Computed values

Ag2Si (R-3m) / HSE06 / bulk modulus K: 86 GPa
trigonal TiHf$_4$S$_6$Se$_4$ (P3m1, #156) / HSEsol / theoretical direct gap E$_g$,dir: 0.966 eV
tetragonal GaCd$_2$LiO$_4$ (I-42m, #121), lattice parameters set to LiZn$_2$GaO$_4$ values / HISS / theoretical VBM–CBM gap: 3.50 eV
delta′-NbN (P63/mmc) / PET-OMAD-S (machine-learned potential) (remark: without LO-TO splitting) / maximum zone-center phonon frequency (no LO-TO splitting): 658 1/cm
orthorhombic Mg$_5$S$_2$Se$_3$ (Imm2, #44) / TPSSh / theoretical VBM–CBM gap: 3.61 eV
tetragonal Rb$_2$SCl$_4$IBr (I4, #79), lattice parameters set to K$_2$SCl$_4$IBr values / HSE06 / theoretical direct gap E$_g$,dir: 2.474 eV
trigonal Sb$_4$Se$_4$BrCl$_3$ (P3m1, #156), -2.4% [1-100] uniaxial strain / rVV10 / energy relative to the unstrained structure: 2.466 meV atom⁻¹ / uniaxial stress (tension positive): -1.125 GPa
orthorhombic Al$_4$RuMn$_3$Mg$_4$ (Immm, #71) / MACE-MPA-0 (machine-learned potential) / polycrystalline shear wave velocity: 3.621 km/s / Debye temperature from elastic constants: 448.8 K
AlB2-type YB$_2$ (P6/mmm, #191) / vdW-DF-cx / DOS within ~0.4 eV of E$_F$: 0.348 states/eV per atom
NbMo5 (P2/m) / PET-MAD-S 1.6 (machine-learned potential) / V/N: 16.1 Å³/atom
monoclinic BiScO$_3$ (Cc, #9), (001) in-plane biaxial strain of +3% / PBEsol / unit-cell edge length a: 10.12 angstrom / b-axis length: 5.956 angstrom / lattice parameter c: 9.889 angstrom / ρ: 7.152 g/cm^3 / mean nearest-neighbour (NN) spacing: 2.110 angstrom / min. Bi–1NN distance: 2.176 angstrom
tetragonal CoRuZrSc (P4mm, #99), (100) in-plane biaxial strain of -1.2% / PBEsol (remark: without LO-TO splitting) / maximum zone-center phonon frequency (no LO-TO splitting): 317 1/cm
Li2Mg2AlGaO6 (C2) / LAK (remark: doubtful: it includes the strain energy of another functional's geometry) / ΔH$_f$: -2.73 eV atom⁻¹
Heusler AlCo$_2$Nb, (001) in-plane biaxial strain of +1.6% / HSE06 (remark: without LO-TO splitting) / maximum zone-center phonon frequency (no LO-TO splitting): 316 1/cm
rhombohedral SnAl$_2$MgO$_6$ (R3, #146), (0001) in-plane biaxial strain of +0.5% / LDA / V/N: 9.6 Å³/atom
rhombohedral AlRuIrTa (R3m, #160) / HISS / theoretical VBM–CBM gap: 0.00 eV